RP-structured Sr2TiO4, monodomain I4/mmm phase under (001) epitaxial strain of -0.5%, referred to ideal Ruddlesden-Popper axes a ≤ b, fixed-strain response at 0 K
functional: r2SCAN+rVV10 with PBEsol's Born charges and ε∞
remark: this method missed its lab check
out-of-plane dielectric constant between fields of ±1 MV/cm: 19.5
P(1 MV/cm) − P(0) along the film normal: 1.64 μC/cm2
out-of-plane energy storage density at 1 MV/cm: 0.82 J/cm³

a-InGaZnO4 (low density, 4.75 g/cc), O atom (bonded to 1 In, 1 Ga and 1 Zn; to 2 In and 1 Zn without the defect; 3.87 Å from the defect) at interstitial H (charge -1; as a hydroxyl; nearest metals Ga at 2.5 Å, Zn at 2.5 Å, Ga at 2.9 Å, Zn at 2.9 Å and Zn at 3.2 Å)
functional: HSE06 on r2SCAN geometries
remark: such values missed their lab check; a learned potential made the glass; metals trap two of the electrons, and in HSE06 such forms are almost never as stable as charge +1; includes a lasting rearrangement of the glass
electric quadrupole coupling constant C_Q of the O-17 nucleus: 5.45 MHz

single Ag atom on freestanding 1T-SnS2 monolayer with two S vacancies at nearest sites on opposite faces
functional: r2SCAN+rVV10
remark: this method missed its lab check
binding energy at the most stable site, relative to the free atom (positive = bound): 2.24 eV
saddle-point energy for permeation relative to the free atom: -1.50 eV
energy of the Ag atom at its global minimum site, bulk Ag as reference: 0.92 eV
formation energy of the pass-through transition state, referenced to bulk Ag: 1.67 eV
energy at the global minimum site vs. adatom on the pristine sheet: -0.54 eV
energy at the through-sheet saddle point with respect to an adatom on the defect-free sheet: 0.21 eV

ZrAl3 (I4/mmm), (101) surface, outer planes as cut: Al/Zr/Al/Al at depths of 0.0/0.5/1.0/1.5 Å, axes: 4.0 × 4.0 × 17.3 Å
functional: RPBE//rev-vdW-DF2
remark: not checked against measurements
WF: 4.16 eV
lab value: ZrAl3 (phase not stated): work function 3.31 eV (1400 K, approximate)